DFT results

amorphous TiB2 with one added Na atom, inserted into the largest voids, then relaxed, average over sites
functional: PBEsol on r²SCAN geometries
remark: the same calculation in r2SCAN missed its lab check; a learned potential made the glass; the glass settled further at some sites; single hops understate the barrier to diffusion
lowest barrier for a single hop: 4.04 eV

amorphous W64B20N16 with one added Pd atom, inserted into the largest voids, then relaxed, average over sites
functional: DFT (r2SCAN)
remark: this method missed its lab check; a learned potential made the glass; other atoms move most in some hops; single hops understate the barrier to diffusion
lowest barrier for a single hop: 1.65 eV
saddle-point solution energy of the lowest-barrier hop vs. bulk Pd: 2.43 eV

an extra Be atom in amorphous Ta40W35Si25, relaxed from the largest voids, mean over sites
functional: PBEsol on r²SCAN geometries
remark: the same calculation in r2SCAN missed its lab check; a learned potential made the glass; the glass settled further at some sites; single hops understate the barrier to diffusion
lowest barrier for a single hop: 1.43 eV
saddle-point solution energy of the lowest-barrier hop vs. bulk Be: 1.28 eV

amorphous TiB2 with one added Hf atom, inserted into the largest voids, then relaxed, average over sites
functional: PBEsol on r²SCAN geometries
remark: the same calculation in r2SCAN missed its lab check; a learned potential made the glass; the glass settled further at some sites; other atoms move most in some hops; single hops understate the barrier to diffusion
lowest barrier for a single hop: 2.35 eV
saddle-point solution energy of the lowest-barrier hop vs. bulk Hf: 1.73 eV

amorphous TiB2 with one added Ge atom, inserted into the largest voids, then relaxed, average over sites
functional: RPBE on r²SCAN geometries
remark: the same calculation in r2SCAN missed its lab check; a learned potential made the glass; other atoms move most in some hops; the glass settled further at some sites; some hops end in hardly any well; some hops don't start from their lowest state; single hops understate the barrier to diffusion
lowest barrier for a single hop: 1.78 eV

amorphous Ru50Ti50 with one added Ta atom, inserted into the largest voids, then relaxed, average over sites
functional: PBEsol on r²SCAN geometries
remark: the same calculation in r2SCAN missed its lab check; a learned potential made the glass; single hops understate the barrier to diffusion
lowest barrier for a single hop: 1.10 eV

amorphous Ru72B28 with one added Ta atom, inserted into the largest voids, then relaxed, average over sites
functional: PBEsol on r²SCAN geometries
remark: the same calculation in r2SCAN missed its lab check; a learned potential made the glass; other atoms move most in some hops; some hops end in hardly any well; single hops understate the barrier to diffusion
lowest barrier for a single hop: 2.31 eV